Calculated properties

We ran rev-vdW-DF2 on C2H8ClNOGe in P-1 (at 1.5 GPa) and found that its calculated band-gap energy is 3.86 eV.

We ran vdW-DF3-opt1 on InY4S3 in #139 and found that its calculated band-gap energy is 0.00 eV.

We ran LDA on Hf4TeSe3 in #5 and found that its calculated band-gap energy is 0.00 eV.

We ran HSE06 on Cd2Pb4TeSSe4 in #5 (-0.8% equibiaxial strain in (100)) and found that its calculated band-gap energy is 0.71 eV.

When CrTe2 in #58 is calculated with r2SCAN (remark: not the ground state), the calculated band-gap energy is 0.00 eV.

When Co7Nb2 in #12 (+0.8% equibiaxial strain in (100)) is calculated with r2SCAN, the calculated band-gap energy is 0.00 eV.

When AlBaAsPO8 in #156 (shear strain of +1.8% between the [1-100] and [0001] directions) is calculated with AM05, the calculated band-gap energy is 0.00 eV.

We ran evGW0@r2SCAN on Rb5AuO2Se in P4/mmm and found that its calculated band-gap energy is 2.67 eV.

When Si2N2O in Cmc21 (+2.4% shear strain between [100] and [001]) is calculated with M08-HX, the calculated band-gap energy is 8.26 eV.

We ran HSE06+D3(BJ) on TlOCl in Pmmn and found that its calculated band-gap energy is 1.94 eV.

We ran r2SCAN on Rb4TlH5 in R-3m and found that its calculated band-gap energy is 0.72 eV.

We ran DD-RSH-CAM on Hf2In2O7 in #12 (keeping the Ga2Hf2O7 lattice) and found that its calculated band-gap energy is 4.27 eV.

When LaSeO in #64 (keeping the LaSO lattice) is calculated with GW (G0W0 from HSE06), the calculated band-gap energy is 1.91 eV.

We ran HSE06 on MoCs2Br5I in #107 (-2.25% equibiaxial strain in (001), other strain components zero) (remark: doubtful: the run may have ended in a false, metastable or unconverged electronic or spin state) and found that its calculated band-gap energy is 0.00 eV.

We ran HSE06+D3(BJ) on C2H4N4 in #9 and found that its calculated band-gap energy is 6.52 eV.

We ran r2SCAN on MnBSi in P21/m and found that its calculated band-gap energy is 0.00 eV.